Calculated properties

## CdI2-type HfSe2
PBE+D3(BJ) results
mass density: 7.667 g/cc
mean nearest-neighbour (NN) spacing: 2.670 Å
unit-cell parameter a: 3.719 Å
c-axis length: 6.084 Å
average of the 6 shortest interatomic distances from the Hf site: 2.670 Å
observed: density 7.46 g/cm³, a = 3.748, c = 6.159 Å (octahedral coordination)

## MgZrHg6 in P-6m2
DFT-PBE results
mass density: 12.24 g/cc
mean nearest-neighbour (NN) spacing: 3.063 Å
unit-cell parameter a: 6.487 Å
c-axis length: 4.912 Å
average of the 12 shortest interatomic distances from the Zr site: 3.155 Å

## BiHf6Sb in #187
DFT-PBE results
mass density: 13.12 g/cc
mean nearest-neighbour (NN) spacing: 3.093 Å
unit-cell parameter a: 6.277 Å
c-axis length: 5.199 Å
average of the 12 shortest interatomic distances from the Hf site: 3.150 Å

## CGeO4 in #9
DFT-PBE results
mass density: 3.232 g/cc
mean nearest-neighbour (NN) spacing: 1.515 Å
unit-cell parameter a: 10.23 Å
b-axis length: 7.620 Å
c-axis length: 4.244 Å
angle between the a and c axes of the conventional cell: 112.6 °

## Pb3SSeTe in #8
DFT-PBE results
mass density: 7.538 g/cc
mean nearest-neighbour (NN) spacing: 2.981 Å
unit-cell parameter a: 19.29 Å
b-axis length: 4.433 Å
c-axis length: 4.548 Å
angle between the a and c axes of the conventional cell: 103.0 °

## Fe2CoMn in P2/m
DFT-PBEsol results
mass density: 8.681 g/cc
mean nearest-neighbour (NN) spacing: 2.405 Å
unit-cell parameter a: 2.408 Å
b-axis length: 3.937 Å
c-axis length: 4.622 Å
angle between the a and c axes of the conventional cell: 100.0 °

## Sb2Zn3 in #224
DFT-PBEsol results
mass density: 5.992 g/cc
mean nearest-neighbour (NN) spacing: 2.705 Å
unit-cell parameter a: 6.246 Å
average of the 6 shortest interatomic distances from the Sb site: 2.705 Å
observed: Sb2Zn3 (orthorhombic): density 6.33 g/cm³

## Br3Cs2F3Ga2 in #160
DFT (LDA) results
mass density: 4.865 g/cc
mean nearest-neighbour (NN) spacing: 2.428 Å
unit-cell parameter a: 7.075 Å
c-axis length: 16.58 Å
average of the 3 shortest interatomic distances from the Ga site: 2.277 Å

## SSeSn2 in #166
DFT-PBEsol results
mass density: 5.788 g/cc
mean nearest-neighbour (NN) spacing: 2.904 Å
unit-cell parameter a: 4.138 Å
c-axis length: 20.23 Å
average of the 6 shortest interatomic distances from the Sn site: 2.924 Å

## PdTe2 in Pbca
rev-vdW-DF2 results
mass density: 8.173 g/cc
mean nearest-neighbour (NN) spacing: 2.738 Å
unit-cell parameter a: 6.626 Å
b-axis length: 6.686 Å
c-axis length: 6.634 Å
min. NN distance for Pd: 2.738 Å
observed: PdTe2 (Cd(OH)2 (C6) type, P-3m1): density 8.33 g/cm³ (single crystal, pycnometry)

## GeMgO2 in #99
rev-vdW-DF2 results
mass density: 3.713 g/cc
mean nearest-neighbour (NN) spacing: 2.031 Å
unit-cell parameter a: 3.840 Å
c-axis length: 11.73 Å
average of the 4 shortest interatomic distances from the Ge site: 2.142 Å

## In3N4Sc in #8
DFT (LDA) results
mass density: 6.255 g/cc
mean nearest-neighbour (NN) spacing: 2.109 Å
unit-cell parameter a: 12.69 Å
b-axis length: 3.503 Å
c-axis length: 6.048 Å
angle between the a and c axes of the conventional cell: 118.4 °

## HgLi3 in I4/mmm
DFT-r2SCAN results
mass density: 5.450 g/cc
mean nearest-neighbour (NN) spacing: 2.798 Å
unit-cell parameter a: 4.568 Å
c-axis length: 6.467 Å
average of the 14 shortest interatomic distances from the Li site: 2.984 Å

## MgN2Sn in #156
DFT-PBE results
mass density: 4.911 g/cc
mean nearest-neighbour (NN) spacing: 2.065 Å
unit-cell parameter a: 3.453 Å
c-axis length: 5.599 Å
d_avg (Sn site to first-shell neighbours): 2.010 Å

## Bi2K in #227, +1.2% biaxial strain in the (001) plane
DFT-r2SCAN results
remark: doubtful: the k-mesh, or the interpolation on it, may be too coarse
mass density: 6.993 g/cc
mean nearest-neighbour (NN) spacing: 3.532 Å
shortest K–neighbor distance in the first coordination shell: 3.887 Å
longest center-to-vertex distance in the K coordination polyhedron: 4.132 Å
lattice strain perpendicular to the (001) planes: -2.392 %

## CdI2-type HfS2
PBE+D3(BJ) results
mass density: 6.204 g/cc
mean nearest-neighbour (NN) spacing: 2.542 Å
unit-cell parameter a: 3.607 Å
c-axis length: 5.764 Å
average of the 6 shortest interatomic distances from the Hf site: 2.542 Å
observed: density 6.03 g/cm³ (hexagonal, theoretical density), a = 3.625, c = 5.846 Å (CdI2 type)